Computed values

- antiperovskite CInSc3 in Pm-3m, lattice parameters set to Sc3AlC values: PBEsol density of states N(E) averaged over approximately E_F ± 0.2 eV 0.149 states/eV per atom
- CuSc in Pm-3m, lattice parameters set to ScAu values: PBEsol density of states N(E) averaged over approximately E_F ± 0.2 eV 0.772 states/eV per atom, mean Fermi velocity ⟨v_F⟩ 4.415 10⁵ m/s, E_Hill 84.84 GPa, elastic stiffness coefficient c11 96.43 GPa, elastic stiffness coefficient c12 32.31 GPa, elastic stiffness coefficient c44 35.89 GPa
- AsCo in P63/mmc: WC+SOC density of states N(E) averaged over approximately E_F ± 0.2 eV 0.617 states/eV per atom, mean Fermi velocity ⟨v_F⟩ 4.745 10⁵ m/s
- Heusler LuPd2Pb in Fm-3m: LAK density of states N(E) averaged over approximately E_F ± 0.2 eV 0.452 states/eV per atom, mean Fermi velocity ⟨v_F⟩ 6.532 10⁵ m/s
- Ag2CuIn in I-4m2, lattice parameters set to Ag2CuAl values: PBEsol density of states N(E) averaged over approximately E_F ± 0.2 eV 0.291 states/eV per atom, ħω_p (directional average) 8.605 eV, basal-plane Drude plasma energy ħω_p 8.890 eV, Drude plasma energy ħω_p along the c axis 8.006 eV, orientationally averaged ρλ figure of merit 8.542 10⁻¹⁶ Ω m², ρλ perpendicular to the c-axis 8.110 10⁻¹⁶ Ω m²
- NbRu3Ti2 in P4/mmm: PBE density of states N(E) averaged over approximately E_F ± 0.2 eV 0.591 states/eV per atom
- purple plague (Al2Au), (001) in-plane biaxial strain of -1%: LDA density of states N(E) averaged over approximately E_F ± 0.2 eV 0.299 states/eV per atom, mean Fermi velocity ⟨v_F⟩ 10.82 10⁵ m/s, strain energy E_s 1.380 meV/atom, average in-plane stress (σ_xx + σ_yy)/2 (tensile > 0) -1.288 GPa
- CSi in P63/mmc: r2SCAN density of states N(E) averaged over approximately E_F ± 0.2 eV 0.092 states/eV per atom
- rock-salt TiC in Fm-3m, +2.4% biaxial strain in the (001) plane, other dimensions held: rev-vdW-DF2 density of states N(E) averaged over approximately E_F ± 0.2 eV 0.155 states/eV per atom, mean Fermi velocity ⟨v_F⟩ 5.547 10⁵ m/s, ħω_p (directional average) 3.451 eV, basal-plane Drude plasma energy ħω_p 3.473 eV, Drude plasma energy ħω_p along the c axis 3.407 eV, orientationally averaged ρλ figure of merit 24.88 10⁻¹⁶ Ω m²
- TaTiW2 in P4/mmm: LAK density of states N(E) averaged over approximately E_F ± 0.2 eV 1.218 states/eV per atom, mean Fermi velocity ⟨v_F⟩ 4.822 10⁵ m/s
- Ga2Ti in I4/mmm: r2SCAN density of states N(E) averaged over approximately E_F ± 0.2 eV 0.578 states/eV per atom, mean Fermi velocity ⟨v_F⟩ 4.868 10⁵ m/s, ħω_p (directional average) 5.468 eV, basal-plane Drude plasma energy ħω_p 6.013 eV, Drude plasma energy ħω_p along the c axis 4.168 eV, orientationally averaged ρλ figure of merit 9.934 10⁻¹⁶ Ω m²
- C2HfTa in P4/mmm: rSCAN density of states N(E) averaged over approximately E_F ± 0.2 eV 0.248 states/eV per atom, mean Fermi velocity ⟨v_F⟩ 8.547 10⁵ m/s